DFT results

compound	symmetry	system	method	remark	result
rhombohedral Ga1 Mg1 O4 Sc1	R3m	(11-20) surface, thickness t = 8.3 Å	revTPSS	doubtful: it includes the strain energy of another functional's geometry	E_surf 1.26 J/m^2
TiNbC2	R-3m	(11-20) surface, 4.6 Å film	PBE	-	electron work function 3.87 eV
RbTiPBr2	P-6m2	(11-20) surface, 8.4 Å film	r2SCAN	-	electron affinity (EA) 4.17 eV
orthorhombic Pt1 Si2 Ta1	Pmn2_1	(1 0 0) surface, thickness t = 7.0 Å	PBEsol	-	electron affinity (EA) 4.61 eV
tetragonal ordered MgSn0.5Si0.5N2	I-4	(1 0 0) surface, thickness t = 4.7 Å	PBE	-	mean nearest-neighbor separation 1.904 Å; vertical distance between the film's topmost and bottommost nuclei 2.550 Å; shortest nearest-neighbor distance 1.751 Å
rhombohedral As3 In4 N1	R3m	(11-20) surface, thickness t = 8.1 Å	LDA	-	electron affinity (EA) 4.64 eV
Co4Cu3Ag	P-6m2	-	PET-OMat-S (machine-learned potential)	-	heat of formation 0.25 eV per atom
tetragonal O4 Ta1 Y1	I-4m2	(1 0 0) surface, thickness t = 8.0 Å	PBE	-	mean nearest-neighbor separation 1.982 Å; vertical distance between the film's topmost and bottommost nuclei 6.924 Å; shortest nearest-neighbor distance 1.827 Å
Ga2SeS	R3m	-	r²SCAN+D3(BJ)	doubtful: it includes the strain energy of another functional's geometry	heat of formation -0.73 eV per atom
MgSnSb2	R3m	neutral Mg vacancy, 28-atom cell, from the pure elements	PBEsol	-	energy of formation 1.61 eV
hexagonal Mo1 P1 Zr1	P-62m	(10-10) surface, thickness t = 11.9 Å	PBEsol	-	E_surf 2.48 J/m^2
rhombohedral Ir1 Li2 O6 Re1	R-3	-	MACE-MPA-0 (machine-learned potential)	-	elastic stiffness constant C44 100.1 GPa
Li1 Nb1 O3	-	thin (0001)-oriented layer, thickness of about 9 Å, with substitution of the outermost Li by Na	LDA	-	ionization potential 5.17 eV
fcc Ca	-	(1 1 0) surface, thickness t = 9.8 Å	PBE	-	mean nearest-neighbor separation 3.860 Å; vertical distance between the film's topmost and bottommost nuclei 7.701 Å; shortest nearest-neighbor distance 3.851 Å
tetragonal Hf2 N3 Ti1	I4/mmm	(1 1 0) surface, thickness t = 4.5 Å	PBE	-	electron work function 2.64 eV
Zn3InSe3S	P4/mmm	-	PET-OMat-S (machine-learned potential)	doubtful: the cell and its end members may not have kept one structure	mixing energy relative to In4Se3S and Zn4Se3S in the Pm-3m structure 1.598 meV per atom
monoclinic ordered CdS0.5Se0.25Te0.25	Cm	(0 1 0) surface, thickness t = 10.7 Å	r2SCAN	-	mean nearest-neighbor separation 2.567 Å; vertical distance between the film's topmost and bottommost nuclei 9.631 Å; shortest nearest-neighbor distance 2.447 Å
Al5PSb2As2	Cm	-	PET-OMat-S (machine-learned potential)	-	arithmetic mean of the Voigt and Reuss shear moduli 35.67 GPa; E_VRH 89.57 GPa; maximum zone-centre phonon frequency ω_max of the modelled cell 401.2 1/cm; mixing energy relative to Al5PAs4 and Al5PSb4 in the Imm2 structure 16.60 meV per atom; Poisson's ratio (Voigt–Reuss–Hill average) 0.256; empirical Vickers hardness estimate 5.386 GPa
trigonal Al1 Cu1 Ni1	P3m1	-	PBE	-	volume per atom 12.6 Å3/atom
antifluorite K2Te	-	(1 1 1) surface, thickness t = 19.0 Å	PBEsol	-	computed direct band gap 2.107 eV
tetragonal Cu1 O2 Sn1	P4mm	two-dimensional (2D) nanosheet, layer count 2	PBE+U+D3	-	electron work function 4.90 eV
monoclinic C3 Ge3 Pb1 Si4 Sn1	Cm	-	PBE	-	computed E_gap 0.00 eV
rhombohedral Bi1 Sb1 Sn1 Te4	R3m	two-dimensional (2D) nanosheet, 1L	optB88-vdW	-	computed E_gap 0.72 eV
hieratite (K2SiF6)	-	(1 1 0) surface, thickness t = 11.4 Å	PET-MAD-S 1.6 (machine-learned potential)	-	E_surf 0.25 J/m^2